Simulation summary

r²SCAN predicts that Zn at the Σ7 twist grain boundary on the (111) plane of fcc Cu (substituting for Cu 1.0 Å from the boundary plane, one solute atom per 1.16 nm²) (remark: this method missed its lab check) has a segregation energy from a substitutional site in bulk Cu (negative if bound) of -0.05 eV.
r²SCAN predicts that Li at the coincidence interface of Cu(111) with N-terminated TiN(111) (substituting on the most open Cu site, one solute atom per 0.66 nm², matched at 4:3 surface cells, rotated by 30°, TiN strained by -2.4% and -2.4%) (remark: not checked against measurements; an idealized interface, with no sites tried inside the TiN) has a segregation energy from a substitutional site in bulk Cu (negative if bound) of -0.03 eV.
r²SCAN predicts that Mg segregated to the coincidence interface between Cu(111) and N-terminated wurtzite AlN(0001̄) (substituting on the most open Cu site, one solute atom per 0.72 nm², matched at 13:9 surface cells, rotated by 13.9°, AlN strained by -2.2% and -2.2%) (remark: not checked against measurements; an idealized interface, with no sites tried inside the AlN; the cell's two interfaces act on each other across the thin layer) has a segregation energy from a substitutional site in bulk Cu (negative if bound) of -1.36 eV.